Calculated properties

[DFT-PBEsol] Σ = 5 (210) symmetric tilt boundary about [001] in fcc copper decorated with substitutional scandium, one Sc atom per 0.14 nm² of boundary, pulled along its normal at 0 K with the lateral lattice held, 30-site bicrystal 3.6 Å across at its narrowest with boundaries 12 Å apart, strain counted from the clean bicrystal's length, tension positive (remark: not fully relaxed): normal stress at 21% strain = 8.7 GPa